Simulation summary

- amorphous InGaZnO4 (cooled at 3 K/ps), O atom (bonded to 3 In and 1 Zn at 1.95 to 2.32 Å), defect-free, quenched sample 2: HSE06 on r2SCAN geometries (remark: such values missed their lab check; a learned potential made the glass) quadrupole coupling C_Q of ¹⁷O 1.33 MHz